First-principles data

[LAK on r2SCAN geometries] amorphous oxide of In and Ga in the atomic ratio 1:5, Ga atom (bonded to 5 O at 1.89 to 2.01 Å), quenched sample no. 3, free of defects (remark: such values missed their lab check; a learned potential made the glass): quadrupole coupling C_Q of ⁷¹Ga = 17.4 MHz
[r2SCAN] amorphous oxide of Ga and Zn in the atomic ratio 5:1, Ga atom (with a share of the trapped electrons; neighbours O at 1.86, 1.93 and 1.93 Å; nearest metal Ga at 2.46 Å; 1.7 Å from the defect) at an O vacancy with one H 2.1 Å away (charge -1; as H on metal; the missing O was bonded to 3 Ga; the metals nearest to the vacant site are Ga at 1.5 Å, Ga at 1.7 Å, Ga at 2.5 Å, Ga at 3.5 Å and Zn at 3.5 Å) (remark: such values missed their lab check; a learned potential made the glass; metals trap two of the electrons): quadrupole coupling C_Q of ⁷¹Ga = -25.7 MHz, field-gradient asymmetry η = 0.40